SrSi7N10 in Pc by r2SCAN meta-GGA → rms atomic displacement of strontium per Cartesian direction at 298 K 0.147 Å, rms atomic displacement of silicon per Cartesian direction at 298 K 0.054 Å, rms atomic displacement of nitrogen per Cartesian direction at 298 K 0.070 Å
Gd2B4O9 in P-1 by r2SCAN meta-GGA → rms atomic displacement of gadolinium per Cartesian direction at 298 K 0.063 Å, rms atomic displacement of boron per Cartesian direction at 298 K 0.064 Å, rms atomic displacement of oxygen per Cartesian direction at 298 K 0.071 Å
NaC2O2 in P21/c by r2SCAN meta-GGA → rms atomic displacement of sodium per Cartesian direction at 298 K 0.132 Å, rms atomic displacement of carbon per Cartesian direction at 298 K 0.109 Å, rms atomic displacement of oxygen per Cartesian direction at 298 K 0.133 Å
ordered Mg0.5Cd0.5Te in Pmn2_1 by r2SCAN+rVV10 → rms atomic displacement of magnesium per Cartesian direction at 298 K 0.153 Å, rms atomic displacement of cadmium per Cartesian direction at 298 K 0.164 Å, rms atomic displacement of tellurium per Cartesian direction at 298 K 0.142 Å